Calculated properties

When Zr3O (P6322) (+3% biaxial strain in the (11-20) plane, other dimensions held) is calculated with DFT (PBEsol), the DOS within ~0.2 eV of EF is 0.799 states/eV per atom, the E_strained − E_unstrained is 28.82 meV per atom and the mean biaxial stress (tension positive) is 8.421 GPa.
We ran N12 on Sr2AgBi (Fm-3m) and found that its GH is 22.82 GPa, its Young's modulus (Voigt–Reuss–Hill average) is 55.44 GPa, its energy per atom referenced to form 1 in space group P4/mmm is -84.66 meV per atom, its Poisson's ratio (Voigt–Reuss–Hill average) is 0.215, its longitudinal wave velocity of the polycrystalline aggregate is 3.131 km/s and its polycrystalline shear wave velocity is 1.887 km/s.
When AlAs4Ga4N (R3m) is calculated with rMS-RPBEl, the DOS within ~0.2 eV of EF is 0.030 states/eV per atom.
We ran LAK on epsilon-tricobalt nitride (ferromagnetic) and found that its magnetic moment per atom is 1.42 μ_B/atom.